Computed values

We ran r2SCAN+U on lithium nickel oxide (Li2NiO3) (C2/m, No. 12) and found that its volume per atom is 8 A^3/atom.
When cobalt titanium sulfide (Co8TiS8) (Fm-3m, No. 225) is calculated with PBEsol, the density is 5.37 g/cm^3 and the density of states at the Fermi energy is 0.85 per eV per atom.
We ran PBE on CaIr2Ge2 (I4/mmm) and found that its ΔH_f is -0.6 eV per atom.
We ran r2SCAN+U on titanium oxyfluoride (TiOF2) (I4122, No. 98) and found that its total magnetic moment per atom is 0.0 μB/atom.
When hafnium zirconium boride (Hf2ZrB6) (P6/mmm, No. 191) is calculated with r2SCAN, the ΔE vs. competing phases is 2 meV per atom and the density of states at the Fermi energy is 0.08 per eV per atom.
We ran r2SCAN+rVV10 on cesium lead sulfide (Cs2Pb3S4) (Ibam, No. 72) and found that its ΔH_f is -0.8 eV per atom.
When potassium sodium oxide (K3NaO2) (P4/nmm, No. 129) is calculated with HSE06, the ΔH_f is -1.0 eV per atom.
When SrMn4Bi3Te2 (P-6m2) is calculated with r2SCAN, the ΔH_f is -0.5 eV per atom.
When cesium platinum phosphide (Cs2PtP2) (Cmcm, No. 63) is calculated with an optimally tuned hybrid (PBE-based, with a spin-orbit correction), the computed E_g,dir − E_g,fund (OT hybrid functional) is 0.22 eV.
When NaBO2 (P21/c) is calculated with r2SCAN, the computed band-gap energy is 4.8 eV.
We ran r2SCAN on CuSO4 (P4/n) and found that its total magnetic moment per atom is 0.0 μB/atom.
When platinum telluride (PtTe) (R-3m, No. 166) is calculated with r2SCAN+rVV10, the density is 11.01 g/cm^3, the ΔE vs. competing phases is 38 meV per atom, the cohesion energy is 4.60 eV per atom and the density of states at the Fermi energy is 0.49 per eV per atom.
When KCa3SiCl3 (Pm-3m, No. 221) is calculated with HSEsol, the ΔH_f is -1.7 eV per atom.
We ran r2SCAN on Ta10Mo2Ni7 (Cmmm) and found that its total magnetic moment per atom is 0.0 μB/atom.
We ran r2SCAN on Ca2Ge2Bi (P4/mbm) and found that its total magnetic moment per atom is 0.0 μB/atom.
When sodium lithium aluminum fluoride (NaLi2AlF6) (Pna21, No. 33) is calculated with r2SCAN, the density is 2.83 g/cm^3, the ΔE vs. competing phases is 28 meV per atom and the cohesion energy is 4.74 eV per atom.
We ran r2SCAN+U on CaEu3N2H2 (Cm, No. 8) and found that its E(trivalent) − E(divalent) is 0.51 eV per ion and its volume reduction of the trivalent state relative to the divalent state is 10.5 %.
When CuSi4P3 (Amm2, No. 38) is calculated with r2SCAN, the volume per atom is 18 A^3/atom.
We ran PBE on the Ti-Pd-Cu compound Ti2PdCu (Pmmn, No. 59) and found that its ΔH_f is -0.3 eV per atom.
When CuZnFe4O8 (Cm) is calculated with r2SCAN+U, the volume per atom is 11 A^3/atom.
When magnesium vanadium oxide (MgVO3) (R-3, No. 148) is calculated with r2SCAN, the maximum local magnetic moment is 0.72 Bohr magnetons and the spontaneous magnetization is 0.00 T.
When Be2AsI (Pmmn, No. 59) is calculated with r2SCAN+rVV10, the ΔH_f is -0.3 eV per atom.
We ran r2SCAN+rVV10 on barium beryllium fluoride (BaBe4F10) (I-4, No. 82) and found that its computed smallest direct gap is 7.95 eV.
We ran r2SCAN on the Ni-Cu-Zn compound NiCuZn2 (Fm-3m, No. 225) and found that its ΔH_f is -0.2 eV per atom.
We ran r2SCAN+U on BeMnCl4 (Cmcm) and found that its volume per atom is 22 A^3/atom.
We ran r2SCAN+U on RbFeO2 (R-3m) and found that its density is 5.31 g/cm^3.
We ran r2SCAN on cobalt gallium germanide (Co4Ga3Ge) (R3, No. 146) and found that its ΔH_f is -0.1 eV per atom.
When Y3NiPd2Al3 (P-62m) is calculated with r2SCAN, the volume per atom is 19 A^3/atom.
When Ho5O5Br3Cl2 (C2/m, No. 12) is calculated with r2SCAN+rVV10, the volume per atom is 20 A^3/atom.
We ran r2SCAN+rVV10 on cesium silver rhodium chloride (Cs2AgRhCl6) (P4/mmm, No. 123) (remark: the magnetic order is undecided) and found that its total magnetic moment per atom is 0.0 μB/atom.
We ran r2SCAN+U on sodium uranium oxide (NaU2O6) (R3, No. 146) (remark: the magnetic order is undecided) and found that its maximum local magnetic moment is 0.91 Bohr magnetons, its spontaneous magnetization is 0.08 T and its energy of the lowest non-ferromagnetic order relative to the ferromagnetic state is 0.0 meV per magnetic atom.
When rubidium mercury tin oxide (Rb2HgSnO4) (P4/mmm, No. 123) is calculated with r2SCANh, the computed band-gap energy is 0.8 eV.